DFT results

CuSnO2 (P4/nmm), lattice parameters set to CdSnO2 values; rev-vdW-DF2; average nearest-neighbor distance: 2.105 Å; average Cu-site bond length (4 nearest neighbors): 2.048 Å